First-principles data

TaVO4 in I4_1md, start: HSE06 by G0W0 from HSE06 -> G0W0 quasiparticle band gap with an HSE06 starting point 2.96 eV, spin-conserving Eg^dir (G0W0/HSE06) 3.01 eV, CBM exchange splitting (G0W0, HSE06 starting point) 0.28 eV, VBM spin splitting (G0W0, HSE06 starting point) 1.93 eV